{"compound": "alpha-strontium aluminate", "method": "HSE", "net magnetization [μB/atom]": 0.00}
{"compound": "ordered Cd0.5Zn0.5PbAs2", "space_group": "I-4", "method": "r2SCAN+rVV10", "net magnetization [μB/atom]": 0.00}
{"compound": "yttrium sulfide", "space_group": "R-3m", "method": "r2SCAN+rVV10", "net magnetization [μB/atom]": 0.00}
{"compound": "LiLa2S3", "space_group": "Pnma", "method": "r²SCAN", "remark": "the magnetic order is undecided", "net magnetization [μB/atom]": 0.09}
{"compound": "ordered Hf0.5Ti0.5Ge2", "space_group": "Amm2", "method": "r²SCAN", "net magnetization [μB/atom]": 0.00}
{"compound": "antiperovskite Ca3SnO", "method": "r²SCAN", "net magnetization [μB/atom]": 0.00}
{"compound": "BaIn2Te2Se2", "space_group": "F222", "method": "r2SCAN+rVV10", "net magnetization [μB/atom]": 0.00}
{"compound": "PrNi3", "space_group": "R-3m", "method": "r²SCAN", "remark": "4f moments left out; the magnetic order is undecided", "net magnetization [μB/atom]": 0.13, "measured": "saturation moment per atom 0.393 μB"}
{"compound": "LaNi4Si", "space_group": "Cmmm", "method": "r²SCAN", "net magnetization [μB/atom]": 0.00}
{"compound": "Sb12SiO20", "space_group": "I23", "method": "r²SCAN", "net magnetization [μB/atom]": 0.00}
{"compound": "antiperovskite Ti3InN", "method": "r2SCAN+rVV10", "net magnetization [μB/atom]": 0.00}
{"compound": "FeVTe2", "space_group": "Pmna", "method": "r2SCAN+rVV10", "remark": "the magnetic order is undecided", "net magnetization [μB/atom]": 0.00}
{"compound": "SmCd2Pb", "space_group": "P4/mmm", "method": "r2SCAN+rVV10", "remark": "4f moments left out", "net magnetization [μB/atom]": 0.00}
{"compound": "CaB2C6", "space_group": "Fmm2", "method": "HSE", "net magnetization [μB/atom]": 0.00}
{"compound": "CaMgGe2O6", "space_group": "C2/c", "method": "r²SCAN", "net magnetization [μB/atom]": 0.00}
{"compound": "CaYHfCu4Ge4", "space_group": "Imm2", "method": "r²SCAN", "net magnetization [μB/atom]": 0.00}